rev-vdW-DF2 gives Hf substituting for one Mo atom at a depth of 2.4 Å in Si-terminated hexagonal MoSi$_2$(10$\bar{1}$1) (remark: this method missed its lab check on pure metals) a substitution energy (Hf taken from solid Hf, Mo returned to solid Mo) of 0.39 eV and a segregation energy (from the like site 4.6 Å deep, negative if this site is favored) of 0.23 eV.
rev-vdW-DF2 gives H in place of one Al atom 1.1 Å below the Al-terminated Al3Ta(110) surface (H sits at the side of the vacancy, whose formation is included) (remark: this method missed its lab check on pure metals) a substitution energy (H taken from gaseous ½ H2, Al returned to solid Al) of 1.74 eV and a segregation energy (from the like site 4.0 Å deep, negative if this site is favored) of -0.01 eV.